{"compound": "amorphous In0.51Ge0.26Si0.23O1.75", "method": "r2SCAN+rVV10", "remark": "a learned potential made the glass; this method failed its lab check; its conductivities tend to be low", "Allen-Feldman thermal conductivity at 300 K [W/(m K)]": 0.616, "thermal diffusivity at 300 K [mm²/s]": 0.276}
{"compound": "amorphous Se0.47As0.23Ag0.21Ge0.09", "method": "r2SCAN+rVV10", "remark": "a learned potential made the glass", "harmonic heat capacity (100 K) [J/(g K)]": 0.219, "harmonic heat capacity (150 K) [J/(g K)]": 0.255, "harmonic heat capacity (200 K) [J/(g K)]": 0.272, "harmonic heat capacity (250 K) [J/(g K)]": 0.281, "harmonic heat capacity (300 K) [J/(g K)]": 0.286, "harmonic heat capacity (400 K) [J/(g K)]": 0.291}
{"compound": "amorphous Se0.55Te0.32Ga0.13", "method": "r2SCAN+rVV10", "remark": "a learned potential made the glass", "density [g/cm³]": 4.97}
{"compound": "amorphous Zr0.51Ti0.39Hf0.1Ox", "method": "r2SCAN+rVV10", "remark": "a learned potential made the glass", "mean Born charge (Hf) [e]": 5.14, "mean Born charge (O) [e]": -2.59, "mean Born charge (Ti) [e]": 4.97, "mean Born charge (Zr) [e]": 5.36}
{"compound": "amorphous C-Si (47 at.% Si, balance C, 2.406 g/cc)", "method": "r2SCAN+rVV10", "remark": "a learned potential made the glass; the glass is under strong stress; this method failed its lab check; its conductivities tend to be low", "Allen-Feldman thermal conductivity (600 K) [W/(m K)]": 1.31}
{"compound": "amorphous Ti0.61Hf0.39Ox", "method": "r2SCAN+rVV10", "remark": "a learned potential made the glass; this method failed its lab check; its conductivities tend to be low", "Allen-Feldman thermal conductivity (600 K) [W/(m K)]": 1.17}
{"compound": "amorphous Sb0.6Se0.34Ge0.06", "method": "r2SCAN with HSE06's shift", "remark": "a learned potential made the glass", "refractive index at 1550 nm": 5.040}
{"compound": "amorphous W64Mo36", "method": "r2SCAN", "remark": "a learned potential made the glass; some cells are partly ordered", "Kubo-Greenwood resistivity at 300 K [μΩ cm]": 122}